| formula | symmetry | system | theory | dNN(As–Zn) [Å] | radial force constant of the shortest As–Zn pair [eV/Å²] | separation of arsenic from its 2nd nearest neighbouring zinc atom [Å] | radial As–Zn force constant kr (2nd closest neighbouring Zn atom) [eV/Å²] | dNN(As–Ga) [Å] | radial force constant of the shortest As–Ga pair [eV/Å²] |
|---|---|---|---|---|---|---|---|---|---|
| indium gallium zinc oxide | R3m, #160 | arsenic-for-oxygen substitution (AsO), ordered model, (1 Ga + 3 Zn)-coordinated O site, neutral, 1 unpaired electron | r2SCAN | 2.32 | 7.1 | 2.33 | 6.0 | 2.34 | 9.4 |